Simulation summary

We ran r2SCAN+rVV10 on the (0001) facet of hexagonal GaInS<sub>3</sub> in P6<sub>1</sub> (remark: may be polar) and found that its surface energy per unit area is 0.66 J m⁻².

When monoclinic O<sub>4</sub>PtSn in P2/m (spin-unpolarized) is calculated with r2SCAN+rVV10, the crystallographic density D<sub>x</sub> is 9.18 g/cm³ and the E<sub>coh</sub> per atom is 4.78 eV per atom.

When BiRuTcO6 in P312 is calculated with r2SCAN, the volume is 12.8 Å³ per atom.

When triclinic Mn<sub>2</sub>Sc<sub>2</sub>Se<sub>5</sub> in P-1 is calculated with r2SCAN+rVV10, the largest atom-resolved magnetic moment is 4.37 Bohr magnetons, the saturation magnetization is 0.00 T and the magnetic energy difference ΔE = E<sub>other</sub> − E<sub>FM</sub> (lowest-energy other order) is -15 meV per magnetic atom.

When trigonal Fe<sub>6</sub>LiMg<sub>7</sub>Te<sub>14</sub> in P-3 is calculated with r2SCAN, the volume is 24.5 Å³ per atom.

We ran r2SCAN on tetragonal CuGaNi<sub>3</sub>TaZn<sub>2</sub> in P4/nmm and found that its calculated band gap E<sub>g</sub> is 0.00 eV.

When orthorhombic MoNbO<sub>2</sub> in Pmn2<sub>1</sub> is calculated with r2SCAN (remark: the magnetic order is undecided), the largest atom-resolved magnetic moment is 0.44 Bohr magnetons, the saturation magnetization is 0.17 T, the spin polarization ratio at the Fermi energy (absolute value) is 22 % and the magnetic energy difference ΔE = E<sub>other</sub> − E<sub>FM</sub> (lowest-energy other order) is -1 meV per magnetic atom.

When ScZr3O3N3 in R-3 is calculated with r2SCAN, the volume is 12.8 Å³ per atom.

When Bi2Sb2TeSe5 in Pm is calculated with r2SCAN+rVV10, the crystallographic density D<sub>x</sub> is 6.74 g/cm³, the decomposition energy ΔE<sub>d</sub> (compound minus competing phases) is 8 meV/atom and the E<sub>coh</sub> per atom is 3.00 eV per atom.

We ran r2SCAN+U on Mn2Cr3O10 in P42/mnm (remark: the magnetic order is undecided) and found that its largest atom-resolved magnetic moment is 2.57 Bohr magnetons, its saturation magnetization is 0.00 T, its spin polarization ratio at the Fermi energy (absolute value) is 0.00 % and its magnetic energy difference ΔE = E<sub>other</sub> − E<sub>FM</sub> (lowest-energy other order) is -1.6 meV per magnetic atom.

We ran r2SCAN+rVV10 on tetragonal BiGeMo in P-4m2 and found that its formation energy is -0.04 eV per atom.

When monoclinic CuMn<sub>2</sub>O<sub>5</sub>Sr in P2/c is calculated with r2SCAN+U, the net magnetization is 0.00 μ_B/atom.

When monoclinic PtS<sub>2</sub>Sn in Pc is calculated with r2SCAN+rVV10, the crystallographic density D<sub>x</sub> is 7.47 g/cm³, the decomposition energy ΔE<sub>d</sub> (compound minus competing phases) is 45 meV/atom and the E<sub>coh</sub> per atom is 4.48 eV per atom.

When orthorhombic NbO<sub>4</sub>Sc in P2<sub>1</sub>2<sub>1</sub>2 is calculated with r2SCAN, the formation energy is -3.31 eV per atom.

When orthorhombic Cr<sub>4</sub>Si<sub>5</sub>Zr<sub>2</sub> in Ibam is calculated with r2SCAN, the largest atom-resolved magnetic moment is 1.86 Bohr magnetons, the saturation magnetization is 0.00 T, the spin polarization ratio at the Fermi energy (absolute value) is 0.00 % and the magnetic energy difference ΔE = E<sub>other</sub> − E<sub>FM</sub> (lowest-energy other order) is -63 meV per magnetic atom.

We ran r2SCAN on tetragonal FeNi<sub>2</sub>Pt<sub>2</sub> in P4/m and found that its calculated band gap E<sub>g</sub> is 0.00 eV.